formula; space group; case; theory; result
Mo2S3Se; R3m; -; r2SCAN+D3(BJ); "lattice constant a 3.203 Å; lattice constant c 74.81 Å"
Nb2 Pt1 S6; C2/m; -; rev-vdW-DF2; volume 19.2 Å³ per atom
Ge6 Ta1 Zr2; C222; (001) surface, 20.8 Å thick; r2SCAN+rVV10; density of states within about 0.2 eV of the Fermi level 0.339 states/eV per atom
B1 Sb2 Ti6; P-62m; Mo incorporated on the Ti sublattice (Mo_Ti) (14-fold site), sublattice concentration 1/18; PBEsol; density of states within about 0.4 eV of the Fermi level 0.810 states/eV per atom